{"compound": "monoclinic zirconium oxide", "system": "Al(Zr)-Ga(Zr), charge -1, spin 1/2, about C1 symmetry, nucleus: O with 1 Ga at 1.91 Å and 2 Zr at 2.13 to 2.19 Å, 2.56 Å from the atom with the most spin", "method": "r2SCAN on HSE06 geometries", "remark": "this charge is never the stable one", "oxygen-17 quadrupole coupling constant (QCC) [MHz]": -3.89, "integrated spin magnetization in the atom's Voronoi volume [electrons]": 0.094}
{"compound": "monoclinic hafnium dioxide", "system": "Nb(Hf), charge 0, spin 1/2, about C1 symmetry, nucleus: O with 1 Nb at 2.16 Å and 3 Hf at 2.16 to 2.26 Å, 2.16 Å from the atom with the most spin", "method": "r2SCAN on HSE06 geometries", "oxygen-17 quadrupole coupling constant (QCC) [MHz]": -1.02, "integrated spin magnetization in the atom's Voronoi volume [electrons]": 0.032}
{"compound": "alpha-aluminium oxide", "system": "Zn(Al)-Zn(Al), charge 0, spin 1, about Ci symmetry, nucleus: O with 3 Al at 1.83 to 1.94 Å and 1 Zn at 1.93 Å, 2.82 Å from the atom with the most spin, mean of 2 alike", "method": "r2SCAN on HSE06 geometries", "remark": "HSE06, which gave the structure, may spread the hole too far", "oxygen-17 quadrupole coupling constant (QCC) [MHz]": 2.99, "integrated spin magnetization in the atom's Voronoi volume [electrons]": 0.092}